DFT results

With HSE06+BSE, we obtain for Yb2CN2Cl2 (space group C2/m) a binding energy of the lowest zero-momentum exciton of 1.845 eV and an index of refraction at 589 nm (excitons included) of 1.971. Calculations on 2H-YCuO2 (space group P63/mmc) ((0001) biaxial strain, ε = -3%) with DFT-r2SCAN yield a V/N of 15 Å3/atom. With TPSS, we obtain for hcp Mg (space group P63/mmc) (+3% biaxial strain in the (0001) plane) (remark: doubtful: the k-mesh, or the interpolation on it, may be too coarse) a total energy per atom referenced to zero strain of 9.443 meV atom⁻¹ and a mean in-plane stress (negative in compression) of 2.345 GPa. With PET-OMat-S (machine-learned potential), we obtain for DyCuPb (space group P4222) a largest normal-mode wavenumber at the simulation cell's Brillouin-zone center of 141.2 cm⁻¹ and an energy relative to the F-43m ordering of 353.6 meV atom⁻¹.